## Ni2Al3 (P-3m1), dissolved Mn, rich limits set by the pure elements or spontaneous vacancies, ignoring other compounds
PBEsol on r2SCAN geometries results
remark: the same calculation in r2SCAN missed its lab check; this route is in doubt
equilibrium E_a for Ni-vacancy-assisted diffusion from the ground-state site, Ni-rich: 5.67 eV
Q (V_Al mechanism, equilibrium, Ni-rich, from the most stable site): 2.79 eV
Q (V_Ni mechanism, equilibrium, Al-rich, from the most stable site): 2.80 eV
equilibrium E_a for Al-vacancy-assisted diffusion from the ground-state site, Al-rich: 5.10 eV

## In-Ga-Zn oxide (amorphous, 3:1:1 metal atomic ratio), O atom (bonded to 2 In and 2 Ga; 2.78 Å from the defect) at an O vacancy holding one H (charge +1; as H on metal; the missing O was bonded to 1 In and 2 Ga; nearest metals Ga at 1.9 Å, Ga at 2.2 Å, In at 2.8 Å, In at 3.4 Å and In at 3.5 Å)
LAK on r2SCAN geometries results
remark: such values missed their lab check; a learned potential made the glass
C_Q (e²qQ/h) of ¹⁷O: 2.69 MHz

## monoclinic zirconium(IV) oxide (P21/c, No. 14), Cr_Zr, charge -1, spin 3/2, about C1 symmetry, nucleus: Cr with 6 O at 1.93 to 2.23 Å, part of the defect and with the most spin
PBEsol on HSE06 geometries results
N↑ − N↓ in the atom's Voronoi cell: 2.805 electrons

## V_O near the interface of orthorhombic HfO2 with its (100) face on amorphous SiO2, 4.5 Å into the orthorhombic HfO2 from interface 2, at a site bonded to 3 Hf
r2SCAN results
remark: one site in one model; the same calculation in HSE06 missed its lab check
position of the +2/+1 level above the valence-band top of orthorhombic HfO2: 2.75 eV
position of the +1/0 level above the valence-band top of orthorhombic HfO2: 3.30 eV
position of the 0/-2 level above the valence-band top of orthorhombic HfO2: 4.50 eV

## SiBr(CH3)3* dissociation into SiBr(CH3)2* and CH3* on W(110)
rev-vdW-DF2 results
remark: this method missed its lab check; only an estimate, as no saddle converged; further bonds break past the saddle; the top lies below the separated reactants or products
activation energy from the adsorbed reactant: 0.52 eV
TS energy vs. gas-phase reactant: -0.25 eV

## gas-phase ligand exchange between W(CH3)6 and Zn(C2H5)2 to form W(C2H5)(CH3)5 and Zn(C2H5)(CH3)
ωB97X-D3(BJ) results
molar entropy of the transition structure for elementary step 2 of 2 on the singlet PES relative to the separated reactants (298 K, 1 bar): -220.1 J/(mol K)
zero-point vibrational energy (ZPVE) of the transition state relative to the separated reactants for singlet step 2 of 2: 10.9 kJ mol⁻¹

## reaction AlCpCl* → AlCl* + (Cp)* on Al/Ir-terminated IrAl(110)
harmonic transition-state theory on optB88-vdW//rev-vdW-DF2 results
remark: the same calculation in rev-vdW-DF2 missed its lab check on barriers; an adsorbate's ring lies on the surface, and has nearly left its metal
log10(k_f/s⁻¹) at 200 °C: 9.4
log10(k_f/s⁻¹) at 300 °C: 10.2
log10(k_f/s⁻¹) at 400 °C: 10.7

## aminated (001)-oriented monoclinic HfO2 with surface densities of 3.8 nm⁻² for bridging NH2 and 3.8 nm⁻² for bridging OH, Cl atom (bonded to B; accepting an H bond from N; one of 2 alike) of intact adsorbed BCl3, coverage 0.95 per nm²
HSE06 ΔSCF on r2SCAN+rVV10 geometries results
remark: not checked against measurements; the surface is metastable, as it has a lower form
E_B(Cl 2p3/2) − E_B(Cl 2p3/2, Cl bonded to B in BCl3 gas): -3.39 eV

## one Mo adatom on 0.25 ML C/Ir(111)
PBEsol results
remark: the same calculation in r2SCAN+rVV10 missed its lab check on metal adatoms; the added element's arrangement is assumed
adatom adsorption energy, E_ads = E(slab+atom) − E(slab) − E(atom): -7.761 eV

## acid hydrolysis of the Ge-Ge bond of Ge(GeH3)2(OH)-GeH3 with H3O⁺ in aqueous solution (germanium cluster model), 3 further explicit waters, etchant at 1 mol/L, direct path with no adduct
ωB97M-V/SMD//B3LYP-D4 results
remark: this method missed its lab check; probably too high, as the hydronium must stay beside the bond
Gibbs free energy of the reactant complex relative to the separated reactants at 25 °C: 13.8 kJ mol⁻¹
transition-state Gibbs energy measured from the separated reactants, for formation of the Ge-O bond, breaking of the Ge-Ge bond and transfer of H, 25 °C: 163.7 kJ mol⁻¹
G_rel of the product complex (25 °C, reference: infinitely separated reactants): 22.6 kJ mol⁻¹

## In-Ga-Zn oxide (amorphous, 4:2:3 metal atomic ratio), Ga atom (bonded to 5 O; to 4 O without the defect; 3.51 Å from the defect) at an O vacancy (charge 0; the missing O was bonded to 2 In and 1 Zn; nearest metals In at 1.8 Å, Zn at 2.0 Å, In at 2.1 Å, In at 3.5 Å and Ga at 3.5 Å)
LAK on r2SCAN geometries results
remark: such values missed their lab check; a learned potential made the glass
NQCC C_Q for Ga-71: -17.7 MHz

## amorphous In-Ga-Zn oxide (In:Ga:Zn = 2:1:2), O atom (neighbours Zn at 1.86 Å (which has 4 O), Zn at 1.92 Å (4 O), In at 1.99 Å (4 O); 2.61 Å from the defect) at interstitial H (charge -1; as H on metal; nearest metals Zn at 1.7 Å, Zn at 1.8 Å, In at 3.0 Å, Ga at 3.0 Å and In at 3.2 Å)
LAK ΔSCF on r2SCAN geometries results
remark: not checked against measurements; a learned potential made the glass; usually not the lowest form at this charge; without the cell's charged background, about 0.2 eV higher per unit of positive charge
O 1s chemical shift in binding energy, referenced to the average of all O sites in the defect-free film: -0.12 eV

## magnesium monoxide, N_O-V_O pair, charge +2, spin 1/2, about C2 symmetry, nucleus: N with 6 Mg at 2.07 to 2.22 Å, part of the defect and with the most spin
r2SCAN on HSE06 geometries results
¹⁴N quadrupole coupling constant e²qQ/h: 6.25 MHz
N↑ − N↓ in the atom's Voronoi cell: 0.775 electrons

## GaMe3 adsorbed on bare RuO2(110), coverage 0.85 per nm², intact
rev-vdW-DF2 results
remark: the same calculation in r2SCAN+rVV10 missed its lab check; at best metastable, as a reacted form is lower in r2SCAN+rVV10
binding energy to the surface (negative if bound): -1.43 eV

## tantalum trialuminide (I4/mmm, No. 139), D022 structure, in uniaxial strain normal to (100), lateral lattice held
RPBE results
true tensile stress at 1.2% strain: 2.81 GPa
true tensile stress at 3% strain: 6.73 GPa
true tensile stress at 6% strain: 12.5 GPa
true tensile stress at 9% strain: 17.2 GPa
true tensile stress at 12% strain: 20.9 GPa
true tensile stress at 15% strain: 23.7 GPa

## amorphous In-Ga-O with In:Ga = 1:5, O atom (bonded to 1 In and 2 Ga; 2.80 Å from the defect) at an O vacancy with two H 4.0 and 5.8 Å away (charge +2; as one H on metal and a hydroxyl; the missing O was bonded to 3 Ga; the metals nearest to the vacant site are Ga at 2.1 Å, Ga at 2.2 Å, Ga at 2.6 Å, Ga at 2.8 Å and Ga at 3.0 Å)
LAK on r2SCAN geometries results
remark: such values missed their lab check; a learned potential made the glass; includes a lasting rearrangement of the glass
C_Q (e²qQ/h) of ¹⁷O: 5.67 MHz

## aqueous cleavage of the Si-O bond of Si-OH at a bridgehead of the cage Si(OSiH2O)3SiH (a cluster model of SiO2) by water (helped by H3PO4), 3 further explicit waters, etchant at 1 mol/L, an alternative to the lowest path found, associative path
r2SCAN-D4/SMD//B3LYP-D4 results
remark: this method missed its lab check
Gibbs free energy of activation ΔG‡ at 25 °C for the greatest climb from the reactants or any previously reached minimum: 72.3 kJ mol⁻¹

## the reaction Al(CH3CH(CH2)CH3)2(dmap)* → Al(CH3CH(CH2)CH3)2* + dmap* on Al-terminated NiAl(100), dmap: 1-dimethylamino-2-propoxide
r2SCAN+rVV10//rev-vdW-DF2 results
remark: the same calculation in rev-vdW-DF2 missed its lab check
activation energy from the adsorbed reactant: 0.83 eV
TS energy vs. gas-phase reactant: -1.94 eV

## gas-phase ligand exchange between WBr5 and BCl3 to form WBr4Cl and BBrCl2
ωB97X-D3(BJ) results
transition-state entropy at 298 K and 1 bar (relative to the separated reactants, doublet path, step 1 of 2): -183.0 J/(mol K)
zero-point contribution to the transition-state enthalpy (relative to the separated reactants, doublet path, step 1 of 2): 0.9 kJ/mol

## gallium mononitride, Ge_Ga-In_Ga pair, charge +1
r2SCAN results
remark: such values missed their lab check, which had only other elements
initial-state Ga 2p core-level binding-energy shift relative to the perfect crystal, averaged over 2 atoms 3.6 Å from the defect center: 0.48 eV
initial-state Ga 2p core-level binding-energy shift relative to the perfect crystal, averaged over 4 atoms 4.2 Å from the defect center: 0.48 eV
ΔE_B(Ga 2p) w.r.t. perfect bulk (initial-state approx., 1 atom, 4.8 Å from defect center): 0.44 eV

## InP(001)-2×2:H, reaction SiH4(g) + H* → SiH3* + H2(g) (exchange with a surface group; the molecule's H atom bonds to the surface group's H atom, and the rest of the molecule stays on the surface) at a surface P atom, one H on each dimer, 1.39 nm² cell
r2SCAN+rVV10 results
ZPE(TS) − ZPE(adsorbed state): -0.11 eV
ZPE correction to the transition state energy, referenced to the separated reactants: -0.07 eV

## the aqueous cleavage of the Si-Ge bond of SiH2(GeH3)-GeH3 (a cluster model of SiGe) by OH⁻, 2 further explicit waters, etchant at 1 mol/L, associative path
r2SCAN-D4/SMD//B3LYP-D4 results
remark: this method missed its lab check
G_rel of the product complex (25 °C, reference: infinitely separated reactants): -59.2 kJ mol⁻¹

## ordered AlSb0.75As0.25 (P-43m, No. 215), H_As, an ordered alloy, in the growth that favours it most, with chemical potentials relative to the elements of -0.71 eV for H and -1.22 eV for As
r2SCAN+rVV10 with HSE06 band edges results
remark: an unsure finite-size correction; not checked against measurements
E_f(q = -3, E_F = E_VBM): 7.58 eV

## trivalent Si center back-bonded to two Si atoms and one O atom near the Si(001)/SiO2 interface, 1.2 Å into the Si from interface 1, total charge 0, reaction: Si• + H2 → Si-H + H
HISS results
remark: one path at one site in one model; the same calculation in HSE06 missed its lab check
ΔE(∞), reactants and products each at infinite separation: 0.83 eV

## α-Al2O3(0001) (hydroxylated, bridging OH: 15.3 nm⁻²), band of the symmetric Si-Cl stretch of Cl bonded to Si (mixed with the motion of the slab's own bonds; one mode per cell) at the reacting site after the step O-H* + SiCl4 → O-SiCl3* + HCl, 1.4 nm² cell
PBEsol results
remark: such values missed their lab check in r2SCAN+rVV10; the product may have lower forms; less sure, as it couples to atoms that were held
ν̃_harm: 428 cm-1

## c-boron nitride, Be_B-C_B pair, charge 0, Cs symmetry, atom: the defect's Be, with 4 N as neighbours
r2SCAN results
Einstein wavenumber ν̃_E in the stiffest direction with the remaining atoms held fixed: 860 cm-1
single-atom vibrational frequency along the axis of intermediate stiffness with all other atoms frozen: 850 cm-1
Einstein wavenumber along the softest principal axis (all other atoms fixed): 801 cm-1

## gas-phase protolysis Rh(CH2CHCHCH2)Cp + CH3OH → Rh(CH2CHCHCH2)(CH3O) + CpH
transition-state theory with Eckart tunneling on ωB97M-V//ωB97X-D3(BJ) results
remark: this method missed its lab check on rates
log₁₀ of the rate coefficient in cm³ molecule⁻¹ s⁻¹ at 100 °C in the high-pressure limit: -34.2
log₁₀ of the rate coefficient in cm³ molecule⁻¹ s⁻¹ at 200 °C in the high-pressure limit: -29.7
log₁₀ of the rate coefficient in cm³ molecule⁻¹ s⁻¹ at 300 °C in the high-pressure limit: -27.0
log₁₀ of the rate coefficient in cm³ molecule⁻¹ s⁻¹ at 400 °C in the high-pressure limit: -25.1

## an extra N atom in amorphous Ru50Ta50, in one cell, at the most stable site, with nearby atoms Ta 2.06, Ta 2.07, Ta 2.10, Ta 2.16, Ta 2.19 Å away, without zero-point energy
PBEsol on rescaled r2SCAN geometries results
remark: not checked against measurements; a most stable site has a host atom moved to another place, and a lower one may have been missed; a learned potential made the glass
solution energy per atom at the energetically most favourable site, relative to N2(g): -2.18 eV

## In on As's site near the interface of HfO2 on In-terminated InAs(001), 1.1 Å into the InAs from interface 2, the lower cation-terminated (001) face of InAs against HfO2, at a site bonded to 4 In
TASK results
remark: one site in one model; a metastable level in HSE06; includes a wider rearrangement of the stack; not converged with the cell's size; its depth differs with its charge; the same calculation in HSE06 missed its lab check
ε(+2/+1) − E_VBM, InAs: 0.33 eV

## quartz (silicon(IV) oxide) (P3221, No. 154), B_Si-Li_i pair, charge -1, spin 1/2, about C1 symmetry, nucleus: Si with 4 O at 1.66 to 1.75 Å and 1 Li at 2.60 Å, with the most spin
r2SCAN on HSE06 geometries results
remark: this charge is never the stable one; the isotropic part lacks core polarization
Fermi-contact hyperfine coupling a for silicon-29: -732 MHz
A_dip(²⁹Si) (A∥ = A_iso + 2A_dip): -34.5 MHz

## Zn2SnO4 (P4122) doped to 3.1×10²¹ cm⁻³ with Ge on the Sn sublattice (25% of sites), periodic array of neutral dopants, at the undoped r2SCAN lattice, no spin-orbit coupling
LAK on r2SCAN geometries results
remark: not checked against measurements
conduction band velocity renormalization v/v_undoped at the nominal Fermi level for one electron per dopant (corrected for Brillouin-zone folding): 1
retained spectral weight (unfolded conduction band, at the level for 1 electron/dopant): 98 %
contribution of germanium orbitals to the conduction band at the hypothetical Fermi surface for one electron per dopant: 4.9 %
projection of the pristine host conduction band onto the atom the dopant replaces, at the Fermi energy assuming one electron per dopant: 5.7 %

## amorphous In-Ga oxide (In:Ga = 1:2), O atom (bonded to 2 In and 1 Ga; 3.83 Å from the defect) at an O vacancy (charge +2; the missing O was bonded to 2 In and 2 Ga; nearest metals Ga at 2.3 Å, In at 2.4 Å, Ga at 2.4 Å, In at 2.4 Å and Ga at 3.3 Å)
LAK on r2SCAN geometries results
remark: such values missed their lab check; a learned potential made the glass
C_Q (e²qQ/h) of ¹⁷O: 5.45 MHz